Formula & Space group & Case & Functional & Remark & Electron effective mass m* [m_e] \\
\hline
LaLuAl$_2$O$_6$ & I$\bar{4}$2m & uniaxial strain ∥ [110]: -2% & PBEsol & - & 0.71 \\
YScAlN$_3$ & P3m1 & - & PBEsol & doubtful: the gap is so narrow that the bands may be inverted & 0.27 \\
SnCSi$_2$O$_8$ & C2 & at 2 GPa & LDA & - & 0.62 \\
Ge2SbInSe5 & P3m1 & - & rVV10 & doubtful & 0.35 \\
SnPtS$_4$ & C2/m & biaxially strained by -1.5% in the (001) plane & LDA & - & 0.37 \\
ordered W$_{0.25}$Mo$_{0.75}$Te$_2$ & Pmm2 & - & optB86b-vdW & doubtful & 0.55 \\
NaLiTa$_2$O$_6$ & P4/mmm & - & r2SCAN & doubtful & 0.42 \\
SnGeSi$_6$O$_{16}$ & C2 & - & PBE+D3(BJ) & - & 0.77 \\